Computed values

Calculations on the reaction Hf(NEtMe)4 → C12H31HfN4* + H* (by C-H scission; Hf(NEtMe)4 = tetrakis(ethylmethylamido)hafnium) at a full inhibitor layer of (dimethylamino)trimethylsilane (bound by SiMe3(NMe2) → SiC5H14N* + ½ H2; 1.9 per nm²), less one molecule per cell, on bare (0001) face of ruthenium (1.57 nm² cell) with r2SCAN+rVV10 (remark: not checked against measurements; the inhibitors move aside, over an unknown barrier) yield a reaction energy before product desorption, relative to the separated reactants of -3.27 eV.
With r2SCAN+rVV10//rev-vdW-DF2, we obtain for the reaction MoCp(CO)2* → MoCp(CO)* + CO* on Mo(110) (remark: this method puts whole depositions too far uphill; close to its periodic image, so may depend on the cell's size) a ΔE of reaction with adsorbates at infinite separation of 0.76 eV.
With r2SCAN+rVV10, we obtain for the reaction O-SiHMe2* + H → O-SiHMe(CH2)* + H2 (hydrogen abstraction by a radical; following O-H* + SiH2Me2 → O-SiHMe2* + H2; the grafted Si is bonded to one O of the surface) on α-cristobalite SiO2(101) with 4.9 single silanols per nm² (1.63 nm² cell) (remark: not checked against measurements) an overall reaction energy ΔE (isolated reactants → isolated products) of -0.15 eV, a pre-desorption reaction energy E<sub>rxn</sub> (vs. separated reactants) of -0.17 eV and a desorption energy E<sub>des</sub> of the gaseous product of 0.02 eV.